Bi4V2O11 (P-1) by DFT (r2SCAN) -> hydrostatic bulk modulus 53.4 GPa